Crystal  Symmetry  System  measured  Method  Remark  Result
Cd1 Mg2 O3  P-6m2, No. 187  on the lattice of Mg2ZnO3  -  HSE  -  calculated direct band gap 2.762 eV
silicon carbide  P4_2/mnm, No. 136  -3% uniaxial strain along [100]  unstrained SiC (cubic, F-43m): smallest direct gap 6.0 eV (300 K)  GGA-PBEsol  -  calculated direct band gap 2.361 eV
SrCaPb2TeSe2S  Pm  -  -  GGA-PBEsol  -  formation energy per atom -1.22 eV per atom
N2 S1 Ti2  I4/mmm, No. 139  -  -  SG4  -  lowest ω_opt(Γ) (< 0 if imaginary) 78.21 cm^-1
TaNbC  P31m  -  -  SevenNet-0 (machine-learned potential)  -  C44 65.33 GPa; Poisson's ratio (Hill) 0.398; polycrystalline P-wave velocity 5.651 km/s; vt (polycrystal) 2.330 km/s; elastic Debye temperature θD 324.1 K
Cu1 Rb1 Te1  P6_3/mmc, No. 194  -  -  BEEF-vdW  -  bulk modulus B 26 GPa
Ni2 Re1 Ti3  P4/mmm, No. 123  +1.5% uniaxial strain along [100]  -  GGA-PBEsol  -  volume per atom 13.8 A^3/atom
Ni1 Rh4  I4/m, No. 87  -  -  GGA-PBEsol  -  C33 416.0 GPa; C44 187.9 GPa; Poisson's ratio (Hill) 0.277; polycrystalline P-wave velocity 6.308 km/s; vt (polycrystal) 3.506 km/s; elastic Debye temperature θD 495.1 K
BaCa4Cd  P4/mmm  -1.5% biaxial strain in the (001) plane  -  HSEsol  -  volume per atom 40.0 A^3/atom
Ni2 Zn3 Zr1  P6/mmm, No. 191  -  -  GGA-PBEsol  -  formation energy per atom -0.36 eV per atom
HfSnO4  C2/c  -  -  r²SCAN  -  mean high-frequency relative permittivity 4.531; mean long-wavelength refractive index 2.129
Ca1 Cu1 Ga1 Sr1  Amm2, No. 38  -  -  PET-OMat-S (machine-learned potential)  -  bulk modulus B 31 GPa
Hf2AlB6  P6/mmm  -  -  r²SCAN  -  volume per atom 9.4 A^3/atom
C1 N2 V6  P-31m, No. 162  -  -  SevenNet-0 (machine-learned potential)  -  lowest ω_opt(Γ) (< 0 if imaginary) 133.1 cm^-1
Ga1 In2 Zr1  I4/mmm, No. 139  -  -  GGA-PBEsol  -  volume per atom 20.1 A^3/atom
Hf2N2Se  P-3m1  -  -  QSGW  -  calculated band gap 1.74 eV
wurtzite AlN  P63mc  -1% uniaxial strain along [0001]  -  MEAM (force field)  -  lowest ω_opt(Γ) (< 0 if imaginary) 203.4 cm^-1
Ca1 O6 Rh2  P-31m, No. 162  -  -  MACE-MPA-0 (machine-learned potential)  without LO-TO splitting  ω_max(Γ) 572 cm^-1
Ag3 In1 Sr2  Cm, No. 8  at 1 GPa  -  GGA-PBEsol  -  volume per atom 25.0 A^3/atom
ordered In0.25Ga0.75Sb  Cm, No. 8  -  -  r²SCAN+D4+SOC  doubtful: it includes the strain energy of another functional's geometry  formation energy per atom -0.20 eV per atom
Li2 Nb2 S1 Se3  P3m1, No. 156  +3% uniaxial strain along [11-20]  -  r²SCAN  without LO-TO splitting  ω_max(Γ) 411 cm^-1
Pb3 S4 Se1 Sn2  R3m, No. 160  +1.6% biaxial strain in the (0001) plane  -  HISS  -  calculated band gap 0.35 eV
Al1 Co1 Cu1 Ti1  Pmmm, No. 47  -  -  PBEsol+SOC  -  calculated band gap 0.00 eV
TiHfS3Se  P3m1  -  -  rVV10  without LO-TO splitting  ω_max(Γ) 328 cm^-1
Ag1 K4 O2 Rb1 Te1  P4/mmm, No. 123  -  -  GGA-PBEsol  -  elastic Debye temperature θD 201.3 K
Ag1 Mo1 Rh1 W1  Pmmm, No. 47  -  -  MACE-MPA-0 (machine-learned potential)  -  lowest ω_opt(Γ) (< 0 if imaginary) 38.44 cm^-1
Al4 Nb1 Zr1  F-43m, No. 216  +1% biaxial strain in the (001) plane  -  r²SCAN  -  volume per atom 16.9 A^3/atom
As1 Ga2 In2 N3  Cm, No. 8  -  -  GGA-PBEsol  -  formation energy per atom 0.05 eV per atom
Ga1 Zn1 Zr1  C2/m, No. 12  -  -  GGA-PBEsol  -  bulk modulus B 123 GPa
Li1 N2 Ta1  I-42d, No. 122  -  -  GGA-PBEsol  without LO-TO splitting  ω_max(Γ) 920 cm^-1
Mo1 Ta1 W3  I4mm, No. 107  -  -  LDA  -  volume per atom 15.7 A^3/atom
Hf1 Ni1 Y1  P4/nmm, No. 129  -  -  r²SCAN-L  -  volume per atom 21.5 A^3/atom